{"compound": "BiSbSeTe2", "space_group": "Cm", "system": "(010) surface, 6.4 Å film", "method": "TPSS", "remark": "doubtful: so small a gap may close between the k-points", "calculated band gap [eV]": 0.0}
{"compound": "Ge5SSe2Te2", "space_group": "Cm", "method": "GLLB-SC", "electron effective mass [electron masses]": 0.14}
{"compound": "honeycomb Na2IrO3", "method": "DFT-PBEsol", "magnetic moment [μB per atom]": 0.2}
{"compound": "TaRu3", "space_group": "Pm-3m", "system": "(111) surface, d_slab = 4.5 Å", "method": "DFT-r2SCAN", "mean distance to the nearest neighbour [Å]": 2.557, "distance between the film's outermost nuclei [Å]": 2.085, "shortest distance between two atoms [Å]": 2.557}